Within r²SCAN with semicore states, an In atom (bonded to 5 O at 2.04 to 2.24 Å) in amorphous oxide of In and Zn in the atomic ratio 2:1 (defect-free, quenched sample 4) (remark: such values missed their lab check, which had only other elements; a learned potential made the glass; the sign means little, as η is near 1) is found to have a ¹¹⁵In NMR quadrupolar coupling parameter C_Q of 251 MHz.

Within r²SCAN+rVV10, one Re atom on free-standing monolayer 1H-MoSe2 with one Se vacancy in the upper face (where it lands from above) is found to have an electrons lost by Re according to Bader charge analysis of 0.08 e, a μ_Re (Hirshfeld) of 2.55 μB, a total magnetic moment of 3 μB and a minimum Re–Mo separation of 2.59 Å.

Within rev-vdW-DF2, the band of the symmetric N-C stretch of CH3 bonded to N (2 modes per cell) at the reacting site after the step O-H* + HfCp(NMe2)3 → O-Hf(C5H5)(NMe2)2* + HNMe2 on OH-terminated α-cristobalite SiO2(101) with 4.9 single Si-OH groups per nm² (1.6 nm² cell) (remark: such values missed their lab check in r2SCAN+rVV10; the product may have lower forms) is found to have an intensity-weighted centroid of the harmonic frequencies of 921 cm⁻¹.

The etch step (*Si)2SiCl2 + Cl(g) → (*Si)SiCl3 + *Si• (Cl• breaking the Si-Si back bond; once the site has reacted with 1 Cl2) on Si(111) with one Cl on each top Si atom (1.15 nm² cell) was studied in HSE06-D3(BJ)//r²SCAN+rVV10 with a CCSD(T) cluster correction (remark: not checked against measurements; an adsorbed atom starts beneath the surface; includes the strain of a crowded layer; without the halogen atom's spin-orbit coupling), where its reactant adsorption energy before reaction (negative means binding) equals -0.12 eV.

a perovskite-type SrTiO3/CaHfO3 superlattice with (111) interfaces (2 and 2 cation planes in turn, stress-free, space group R3, pseudocubic axes a ≤ b ≤ c) was studied in r²SCAN+rVV10 (remark: this method missed its lab check; the cell is polar, so this may be a frozen ferroelectric's response; omits the quantum motion that keeps real SrTiO3 non-polar), where its Δε_soft/ε_ion along c equals 0.14.

Within r²SCAN on r²SCAN+rVV10 geometries, an N atom (in C6H18N3Sn; bonded to 2 C and Sn, and to Si of the surface) of reacted Sn(NMe2)4 (split into C6H18N3Sn (on Ge and Si) and C2H6N (on Si)) on clean Si0.5Ge0.5(100)-p(2×2) with buckled dimers (coverage 0.82 per nm²) (remark: one random arrangement of the alloy; other products may be lower) is found to have a Bader effective charge of nitrogen in the ground state of -1.46 e, a final-state partial charge on N from Bader analysis, including the charge of the core hole of -1.32 e and a Bader electrons gained by the adsorbate upon core-hole creation (overestimates the charge transfer) of 0.29.

Within r2SCAN, Zn2SnO4 (P4122), with 6.25% of Zn replaced by Si (1.5 × 10^21 cm^-3) (periodic array of neutral dopants, site beside 4 O, at the undoped r2SCAN lattice, site symmetry 2, no spin-orbit coupling) (remark: not checked against measurements; another form is close in energy, and other methods may prefer it) is found to have an rms electron–defect scattering matrix element of the dopant multiplied by supercell volume Ω, for q = 0.81 Å⁻¹ at 1.69 eV from the conduction band edge of 4 eV Å³.

A surface O atom (bonded to 3 Hf; 3.1 Å below the adsorbate-free surface's top heavy atom) beside intact adsorbed Si(OEt)4 on surface-fluorinated (-111)-oriented monoclinic HfO2 (fluorine areal density 18.3 nm⁻²) (coverage 0.76 per nm²) was studied in PBEsol ΔSCF on r²SCAN+rVV10 geometries (remark: its lab check passed, but had no case like this; the surface is metastable, as it has a lower form; a bond of the surface opens), where its O 1s binding energy (referenced to the vacuum level of the adsorbate-free surface, calibrated to one measured line) equals 537.77 eV and its XPS chemical shift of O 1s from the substrate component equals -0.06 eV.